DFT results

Task: estimate the HSE06+D3 result for Ga1 O3 Y1 (space group P4mm, no. 99).
Answer: mass density 5.590 g cm⁻³, average nearest-neighbor distance 1.951 Å, cell parameter a 3.600 Å, length of lattice vector c 4.735 Å and mean distance between the yttrium site and the 4 closest atoms 2.242 Å

Task: estimate the r²SCAN0 result for C10H14O4Pt (space group P-1, no. 2) (biaxial ε∥ = +1%, (001) plane).
Answer: calculated smallest direct gap 4.627 eV